First-principles data

According to ωB97M-V//ωB97X-D3(BJ), the insertion channel of the gas-phase SiH2 + TiI4 reaction leading to Ti(SiH2I)I3 (remark: this method missed its lab check on transition metals' reaction enthalpies) has a reaction enthalpy at 298 K of -168.0 kJ/mol, a Gibbs energy of reaction at 100 °C and 1 bar of -115.9 kJ/mol, a Gibbs energy of reaction at 200 °C and 1 bar of -101.2 kJ/mol, a Gibbs energy of reaction at 300 °C and 1 bar of -86.5 kJ/mol and a Gibbs energy of reaction at 400 °C and 1 bar of -71.9 kJ/mol.